[HSE06] KHBr2 (space group C2/c): computed smallest direct gap = 5.872 eV
[r2SCAN] Cu3Sc2InO6 (space group C2/m): mean distance from In to its 6 nearest neighbours = 2.184 Å, mean distance from Sc to its 6 nearest neighbours = 2.129 Å